Q: What does HSE06 give for tetragonal ordered Sr₀.₅Ca₀.₅MoO₄(1 0 1) surface (I-4m2, no. 119) (top layer Ca, then 2 O, from the bulk band edges)?
A: The VBM depth below vacuum is 7.49 eV.

Task: estimate the HSE06 result for the (001) surface of C10H8N14Zn (P-1) (ending in H over N, from the bulk band edges).
Answer: VBM depth below vacuum 5.97 eV

Task: estimate the r2SCAN result for the (1-10) surface of Cu2ZnSnSe3S (P1) (ending in CuSe over ZnSe, from the bulk band edges).
Answer: VBM depth below vacuum 5.51 eV

Task: estimate the r2SCAN+rVV10 result for orthorhombic SSe₂Sr₃(0 1 0) surface (Immm, no. 71) (top layer SSe2Sr3, then SSe2Sr3, from the bulk band edges).
Answer: VBM depth below vacuum 4.77 eV

Task: estimate the r2SCAN result for the (10-11) surface of MgPdO3 (R3c) (ending in O over Mg, O and Pd, from the bulk band edges).
Answer: VBM depth below vacuum 6.26 eV

Task: estimate the r2SCAN+rVV10 result for monoclinic Ba₆SSe₃Te₂(5 1 2) surface (C2/m, no. 12) (top layer Ba2TeSe (out of Ba6SSe3Te2), then Ba4TeSe2S (out of Ba6SSe3Te2) and Ba6SSe3Te2, from the bulk band edges).
Answer: VBM depth below vacuum 4.63 eV

Task: estimate the HSE06 result for the (118) surface of Bi3O2S3 (I4/mmm) (ending in S over Bi, Bi and O2S2, from the bulk band edges).
Answer: VBM depth below vacuum 4.81 eV

Task: estimate the r2SCAN+U result for triclinic Na₂Ni(SeO₄)₂·2H₂O(0 0 1) surface (P-1, no. 2) (top layer O₂H, then H, from the bulk band edges).
Answer: VBM depth below vacuum 7.53 eV